transition-state theory on r2SCAN+rVV10 run on (101) surface of α-cristobalite SiO₂ with 4.9 single Si-OH groups per nm², reaction O-[C3H9Si]* + MoCl5 → O-MoCl4* + [C3H9Si]Cl at a full inhibitor layer of (dimethylamino)trimethylsilane (bound by SiMe3(NMe2) + H* → SiC3H9* + C2H7N; 2.5 per nm²), less one molecule per cell,, 1.63 nm² slab cell, gas phase at 10 Pa (remark: not checked against measurements; an unconfirmed saddle; with estimated vibrations) finished: log₁₀ of the Arrhenius prefactor for the surface reaction starting from the adsorbed state, in s⁻¹, at 400 °C = 10.7, log10[k(400 °C)/s⁻¹] for the adsorbed precursor state reacting = -8.5
transition-state theory on r2SCAN+rVV10 run on Ru(0001), with a full layer of H in fcc hollows, reaction Hf(NEtMe)4 → Hf(NEtMe)3* + NEtMe* (Hf(NEtMe)4 = tetrakis(ethylmethylamido)hafnium), 1.01 nm² cell, gas at 10 Pa (remark: this method missed its lab check on sticking probabilities; a lower path may exist; another reaction may be faster; crowded by its periodic images; with estimated vibrations) finished: log₁₀ of the Arrhenius prefactor for the surface reaction starting from the adsorbed state, in s⁻¹, at 250 °C = 9.2, log10[k(250 °C)/s⁻¹] for the adsorbed precursor state reacting = -2.7
transition-state theory on r2SCAN+rVV10 run on bare Cu(111), reaction [C5H4N]* + Ru(tmm)(CO)3 → [C5H4N]Ru(tmm)(CO)2* + CO (Ru(tmm)(CO)3 = tricarbonyl(trimethylenemethane)ruthenium) at a full inhibitor layer of pyridine (bound by pyridine → C5H4N* + ½ H2; 4.7 per nm²), 1.48 nm² cell, gas at 10 Pa (remark: not checked against measurements; from a constrained structure, not a true saddle; with estimated vibrations) finished: log₁₀ of the Arrhenius prefactor for the surface reaction starting from the adsorbed state, in s⁻¹, at 250 °C = 12.6, log10[k(250 °C)/s⁻¹] for the adsorbed precursor state reacting = -21.0, log10 of the reactive sticking probability at 250 °C = -34.8